Computed values

Formula & Symmetry & Case & Method & Remark & Result \\
\hline
Ruddlesden–Popper Ba$_{3}$Zr$_{2}$O$_{7}$ & - & neutral Ba vacancy (V$_{Ba}$) (9-fold site), simulation box of 24 atoms & GGA-PBEsol & - & net spin moment of the cell 2.001 μB; largest spin moment on one atom 0.265 μB \\
Cd6Se5Te & P1 & neutral Cd vacancy (site 6 of 6), 24-atom cell & GGA-PBE & doubtful: the moment doesn't fit the electron count, so bands are partly filled on this k-mesh & net spin moment of the cell 1.006 μB; largest spin moment on one atom 0.110 μB \\
β-Si$_{3}$N$_{4}$ & - & Al dopant on a Si site (Al$_{Si}$), on 1 of 12 sublattice sites & GGA-PBEsol & doubtful: the moment doesn't fit the electron count, so bands are partly filled on this k-mesh & net spin moment of the cell 0.777 μB; largest spin moment on one atom 0.129 μB \\
Al6Te2SSe3 & - & Sb substituting for Se (site 2 of 2) in a sheet, 1 in 9 & PBE+D3 & - & net spin moment of the cell 1 μB; largest spin moment on one atom 0.602 μB \\
O6 Sc2 Sr1 Zr1 & Pmc2$_{1}$ & neutral Sc vacancy (V$_{Sc}$), simulation box of 40 atoms & GGA-PBEsol & doubtful & net spin moment of the cell 3 μB \\
BiSb3Te6 & - & neutral Sb-on-Te antisite (site 3 of 6) in a sheet, 20-atom cell & GGA-PBEsol & doubtful & net spin moment of the cell 0.162 μB; largest spin moment on one atom 0.015 μB \\
GaAlP2 & R3m & neutral Ga-on-P antisite (next to 1 Al and 3 Ga), 28-atom cell & rSCAN & - & net spin moment of the cell 1.977 μB; largest spin moment on one atom 0.242 μB \\
Al1 In3 P3 Sb1 & R3m & neutral Al vacancy (V$_{Al}$), simulation box of 32 atoms & r²SCAN & doubtful: the moment doesn't fit the electron count, so bands are partly filled on this k-mesh & net spin moment of the cell 1.46 μB; largest spin moment on one atom 0.282 μB \\
Al1 O3 Y1 & R32 & N dopant on an O site (N$_{O}$) (next to 2 Al and 2 Y), dopant: N, 2.38% & GGA-PBEsol & - & net spin moment of the cell 1 μB; largest spin moment on one atom 0.522 μB \\
In1 O7 Sc1 Si2 & C2 & Cd dopant on an In site (Cd$_{In}$), on 1 of 4 sublattice sites & GGA-PBE & - & net spin moment of the cell 1 μB; largest spin moment on one atom 0.120 μB \\
Al6 As5 P1 & Cm & Sn dopant on an As site (Sn$_{As}$) (site 3 of 5), on 1 of 10 sublattice sites & DFT-LDA & doubtful & net spin moment of the cell 0.425 μB; largest spin moment on one atom 0.102 μB \\
B1 Cr1 O3 & R-3c & neutral O self-interstitial (O$_{i}$), simulation box of 40 atoms & GGA-PBE & - & net spin moment of the cell 24 μB; largest spin moment on one atom 2.829 μB \\
Al2 Ga1 In1 O6 & R3 & N dopant on an O site (N$_{O}$) (site 1 of 2), dopant: N, 16.7% & LAK & - & net spin moment of the cell 1 μB; largest spin moment on one atom 0.576 μB \\
S2 Se2 Sn1 Zr1 & P3m1 & Bi dopant on a Sn site (Bi$_{Sn}$), on 1 of 4 sublattice sites & DFT-LDA & doubtful & net spin moment of the cell 0.004 μB; largest spin moment on one atom 0.000 μB \\
Nb1 O8 Ta1 Y2 & C2 & Zr dopant on an Y site (Zr$_{Y}$) (site 2 of 2), on 1 of 4 sublattice sites & r²SCAN & - & net spin moment of the cell 1 μB; largest spin moment on one atom 0.381 μB \\
Mo1 S2 & - & Sb dopant on a S site (Sb$_{S}$) in a sheet, dopant: Sb, 7.14% & DFT-LDA & - & net spin moment of the cell 1 μB; largest spin moment on one atom 0.111 μB \\